First-principles data

Crystal, Space group, Case, Functional, Remark, Result
AlSb, F-43m, "90° Shockley partial dislocation, Burgers vector 1/6⟨112⟩, line along ⟨110⟩, glide plane (111), core structure: glide set, with the single-period reconstruction, dipole array with cores 21 Å apart", r²SCAN, "this method missed its lab check; the cell has little or no gap, so it may not be converged", "core energy relative to the lowest-energy core structure in r2SCAN, average of the Al and Sb cores 0.031 eV/Å"
InAs, F-43m, "90° Shockley partial, Burgers vector 1/6⟨112⟩, line along ⟨110⟩, glide plane (111), core structure: glide set, with the single-period reconstruction, dipole array with cores 21 Å apart", r²SCAN, "this method missed its lab check; a filled level lies in the conduction band, which a lone core would probably empty", "core energy relative to the lowest-energy core structure in r2SCAN, average of the As and In cores 0.025 eV/Å"
Ge, Fd-3m, "perfect 60° dislocation, Burgers vector 1/2⟨110⟩, line along ⟨110⟩, glide plane (111), core structure: glide set, with a 5/7 ring and a single period, dipole array with cores 20 Å apart", dielectric-dependent r2SCAN hybrid on r2SCAN geometries, "the same calculation in r2SCAN missed its lab check; the cell has little or no gap, so it may not be converged; depends a little on where the elastic correction puts the line; the structures' cores lie at unlike spacings", "ΔE_core per unit dislocation length, referenced to the core configuration most stable in r2SCAN 0.093 eV/Å"
BP, F-43m, "vacancy-type Frank partial dislocation, Burgers vector 1/3⟨111⟩, line along ⟨110⟩, fault plane (111), core structure: 5/7 ring, with every atom fourfold, dipole array with cores 13 Å apart", r²SCAN, "this method missed its lab check; the cell has little or no gap, so it may not be converged; the structures' cores lie at unlike spacings", "core energy relative to the lowest-energy core structure in r2SCAN, average of the B and P cores 0.360 eV/Å"